{"formula": "non-crystalline InGaZnO4", "case": "In atom (bonded to 6 O; 3.63 Å from the defect) at an O vacancy holding one H (charge +1; as H on metal; the missing O was bonded to 3 In and 1 Ga; nearest metals In at 1.9 Å, In at 2.1 Å, Ga at 2.4 Å, In at 2.4 Å and Ga at 3.3 Å)", "xc": "r2SCAN", "remark": "not checked against measurements; a learned potential made the glass; includes a lasting rearrangement of the glass; without the cell's charged background, about 0.2 eV higher per unit of positive charge; with the core hole its sign may differ", "initial-state In 1s core-level shift (CLS) from the mean In binding energy in the defect-free film [eV]": 0.03, "initial-state contribution to the In 1s binding energy shift, referenced to the same atom with no defect present [eV]": 0.21}